Calculated properties

Pm-3m ScAl3(100) on R3m GeTe(11-20) by r2SCAN+rVV10 (remark: this method failed a lab check: work of separation) => work of separation per unit area 1.36 J m⁻²
AgMg(110)/Zr-terminated CaZrO3(010) (orthorhombic perovskite structure) interface by r2SCAN+rVV10 (remark: this method failed a lab check: a work of adhesion's change between two substrates) => interface separation energy 1.09 J m⁻², work of adhesion (capped at twice the metal surface energy) 1.09 J m⁻², contact angle 90 °
Pbca HfO2(010) on C2/c BiVO4(010) by r2SCAN+rVV10 => work of separation per unit area 2.43 J m⁻², minimum interfacial distance 2.13 Å, interface dipole potential -0.26 eV
I4/mmm CsAuCl3(001)/Pnna GeAsSe(001) by r2SCAN+rVV10 => work of separation per unit area 0.18 J m⁻², minimum interfacial distance 3.47 Å, interface dipole potential -0.35 eV
I4/mmm KAgO(110)/P-3m1 PtS2(0001) by r2SCAN+rVV10 => work of separation per unit area 0.37 J m⁻², minimum interfacial distance 3.14 Å, interface dipole potential -1.68 eV
P-3m1 Sb2Te(0001) on Cmc21 Ag2GeS3(010) by r2SCAN+rVV10 (remark: this method failed a lab check: work of separation) => work of separation per unit area 0.34 J m⁻²
Pmn2_1 Cu2MgSiSe4(110)/Pmc2_1 AlGaN2(010) [wurtzite (10-10)] by r2SCAN+rVV10 => work of separation per unit area 0.90 J m⁻², minimum interfacial distance 1.96 Å, interface dipole potential 0.67 eV
P6_422 TaSi2(10-11)/P-4m2 InGaSb2(100) [zincblende (110)] by r2SCAN+rVV10 (remark: this method failed a lab check: work of separation) => work of separation per unit area 1.27 J m⁻²
P6_3mc ZnS(10-10) [4H polytype]/C222_1 Y3TaO7(110) by r2SCAN+rVV10 => work of separation per unit area 0.99 J m⁻², minimum interfacial distance 1.94 Å, interface dipole potential 1.15 eV
Li(110)/PtSi(111) (MnP structure) interface by r2SCAN+rVV10 (remark: this method failed its lab check) => interface separation energy 2.46 J m⁻², work of adhesion (capped at twice the metal surface energy) 1.10 J m⁻², contact angle 0 °
Li(110) on C-ended W2C(110) (ζ-Fe2N structure) by r2SCAN+rVV10 => interface separation energy 2.55 J m⁻², work of adhesion (capped at twice the metal surface energy) 1.10 J m⁻², contact angle 0 °, equilibrium interface separation d_eq 1.46 Å
Fm-3m LaSb(100)/Pm-3m SrMg(100) by r2SCAN+rVV10 => work of separation per unit area 1.04 J m⁻², minimum interfacial distance 2.88 Å, work function difference (film minus the substrate) 0.51 eV